Crystal	Symmetry	Functional	Onset of direct absorption at 1 per μm [eV]	Theoretical onset above band gap [eV]	Onset of direct absorption at 10 per μm [eV]	Direct absorption at 589 nm [per μm]	Efficiency of an ideal solar cell 0.5 μm thick by direct absorption [%]
monoclinic FeMgK2Cl6	#12	r²SCAN+U shifted to the HSE06 gap	4.87	0.93	5.27	0.00	0.0
rhombohedral K6OBr4	#167	r²SCAN+rVV10 shifted to the HSE06 gap	3.19	0.15	6.08	0.00	2.5
LiY2AgS4	P2/m	r²SCAN shifted to the HSE06 gap	3.29	0.62	3.66	0.00	1.9
tetragonal VBa2O4	#139	r²SCAN+U shifted to the HSE06 gap	4.15	1.46	4.44	0.00	0.9
tetragonal N2H8V3O8	#100	r²SCAN+U+rVV10 shifted to the HSE06 gap	2.99	0.04	3.09	0.00	4.6
Cs3Bi(PO4)2	P-3m1	r²SCAN shifted to the HSE06 gap	5.91	0.80	6.13	0.00	0.0
triclinic P2N7H12Cl	#2	r²SCAN+rVV10 shifted to the HSE06 gap	7.07	0.71	7.76	0.00	0.0
RbTl2CrBr6	R-3	r²SCAN+U+rVV10 shifted to the HSE06 gap	3.09	0.42	3.56	0.00	3.6
C13H15NO3	Cc	r²SCAN+rVV10 shifted to the HSE06 gap	4.87	0.03	4.95	0.00	0.0
tetragonal Cu2EuNaF8	#97	r²SCAN shifted to the HSE06 gap	4.13	0.04	4.14	0.00	0.0
SrSnO3	R-3	r²SCAN shifted to the HSE06 gap	4.90	0.38	5.39	0.00	0.0
monoclinic bismuth orthoborate	#14	r²SCAN shifted to the HSE06 gap+SOC	4.05	0.08	4.35	0.00	0.0
tetragonal PdRb2FrF5	#127	r²SCAN shifted to the HSE06 gap	4.74	0.07	7.29	0.00	0.0
RbK2YCl6	R3	r²SCAN+rVV10 shifted to the HSE06 gap	6.84	0.06	6.89	0.00	0.0
monoclinic C7H5I2O2Re	#12	r²SCAN+rVV10 shifted to the HSE06 gap	3.15	0.26	3.34	0.00	3.6
orthorhombic thallium chloride	#63	r²SCAN+rVV10 shifted to the HSE06 gap	3.11	0.09	3.83	0.00	3.3
orthorhombic AlInS3	#36	r²SCAN+rVV10 shifted to the HSE06 gap	3.23	0.22	3.93	0.00	2.6
Ba3Fe2TeO9	P63mc	r²SCAN+U shifted to the HSE06 gap	3.87	0.02	4.38	0.00	0.1
trigonal LuNaP2Se6	#163	r²SCAN+rVV10 shifted to the HSE06 gap	3.16	0.09	3.44	0.00	3.0
Sc3VO7	C2221	r²SCAN shifted to the HSE06 gap	3.13	0.23	3.44	0.00	3.3
monoclinic Tl2NaKI4	#10	r²SCAN+rVV10 shifted to the HSE06 gap	3.86	0.35	4.47	0.00	0.5
NaLi2CuBr4	I-42m	r²SCAN+rVV10 shifted to the HSE06 gap	4.14	0.10	5.72	0.00	0.0
monoclinic Tl3KRb2Br6	#12	r²SCAN+rVV10 shifted to the HSE06 gap	4.30	0.17	4.89	0.00	0.0
triclinic AuCu3F8	#2	r²SCAN shifted to the HSE06 gap	3.06	0.13	3.12	0.00	3.8
bradleyite (Na3MgCO7P)	-	r²SCAN shifted to the HSE06 gap	7.62	1.10	8.25	0.00	0.0
Cs2Ac2US6	C2/m	r²SCAN+rVV10 shifted to the HSE06 gap	2.98	0.20	4.43	0.00	3.0
NaCaUCl6	P-31c	r²SCAN+U shifted to the HSE06 gap	3.17	0.01	3.59	0.00	2.8
trigonal Mg2SrBr6	#162	r²SCAN+rVV10 shifted to the HSE06 gap	5.57	0.09	6.24	0.00	0.0
monoclinic LiRbF2	#15	r²SCAN shifted to the HSE06 gap	8.65	0.07	9.47	0.00	0.0
monoclinic C12H12Cu2O4S4	#14	r²SCAN+rVV10 shifted to the HSE06 gap	2.96	0.09	3.80	0.00	3.8
trigonal Hg3SiS2F6	#164	r²SCAN+rVV10 shifted to the HSE06 gap	4.89	0.50	5.28	0.00	0.0
monoclinic FeYBa2O5	#14	r²SCAN+U shifted to the HSE06 gap	4.47	0.08	5.11	0.00	0.0